SCAN run on YIr2B2 in Fddd (remark: doubtful: it includes the strain energy of another functional's geometry) finished: heat of formation = -0.87 eV per atom
EAM (force field) run on Fe4Pt5Ni in P4/mmm finished: bulk modulus B0 = 213 GPa
MACE-MPA-0 (machine-learned potential) run on Au4CuGa in Cmmm finished: bulk modulus B0 = 120 GPa
HSE run on CdMg5 in P-62m (remark: doubtful: it includes the strain energy of another functional's geometry) finished: heat of formation = -0.04 eV per atom
GGA-PBEsol run on MgCdZnS3 in P63mc finished: heat of formation = -0.94 eV per atom
PBEsol+U run on CrOCl, two-dimensional crystal, +1% uniaxial strain in its plane, at right angles to a shortest lattice vector, other dimensions held finished: VBM depth below vacuum = 6.93 eV
GAM run on FeCuGe in Cmcm, on the lattice of FeCuSi finished: electronic density of states near the Fermi level (within about 0.4 eV) = 0.489 states/eV per atom, largest local magnetic moment (spin contribution) = 2.166 μ_B
SCAN+rVV10 run on ZrAuSn in P63mc (remark: doubtful: it includes the strain energy of another functional's geometry) finished: heat of formation = -0.65 eV per atom